First-principles data

BaCa2MgZn4 [R-3m] by r2SCAN meta-GGA → width of the hyperbolic region 0.00 eV, mean imaginary part of the interband dielectric function from 800 to 2500 nm 44
IrPd2Zn5 [#139] by r2SCAN meta-GGA → width of the hyperbolic region 0.00 eV, mean imaginary part of the interband dielectric function from 800 to 2500 nm 42
BaSr3Al8 [R3m] by r2SCAN meta-GGA → width of the hyperbolic region 0.00 eV, mean imaginary part of the interband dielectric function from 800 to 2500 nm 38
Ag6MgZn6 [#71] by r2SCAN meta-GGA → width of the hyperbolic region 0.00 eV, mean imaginary part of the interband dielectric function from 800 to 2500 nm 48